Simulation summary

r2SCAN gives Ni₉Ge₂As in No. 123 an atomic volume of 11 A^3/atom.